Calculated properties

DD-RSH-CAM run on alpha-quartz SiO2 (P3221), P on O's site (remark: the carriers may be the host's own; a charge may not be stable; the host's gap may be too wide; this method missed its lab check) finished: (3+/4+) defect level above the top of the valence band = 2.69 eV, (3+/4+) defect level below the bottom of the conduction band = 8.28 eV
PBEsol on r2SCAN geometries run on gold interstitial in amorphous HfSiO4, mean over cells' lowest sites (remark: not checked against measurements; a learned potential made the glass) finished: (+/3+) defect level above the top of the valence band = 0.23 eV, (-/+) defect level above the top of the valence band = 2.36 eV
r2SCAN with HSE06 band edges run on ordered Hf0.5Zr0.5O2 (Cmmm, no. 65), selenium-for-oxygen substitution (Se_O), on the 4j site with 2 Hf + 1 Zr neighbours at a mean 2.10 Å (remark: the host's gap may be too narrow) finished: (0/4+) defect level above the top of the valence band = 2.02 eV, (0/4+) defect level below the bottom of the conduction band = 3.28 eV
r2SCAN run on β-Si3N4 (P63/m), Mg on Si's site next to Si on N's site, on the N site with 3 Si neighbours at a mean 1.73 Å, net spin 1 μB at charge 0 and 0 μB at charge -1, in a metastable form at charge 0 (remark: it has rearranged away from the named sites; this method missed its lab check) finished: (-/0) defect level above the top of the valence band = 3.00 eV, (-/0) defect level below the bottom of the conduction band = 1.99 eV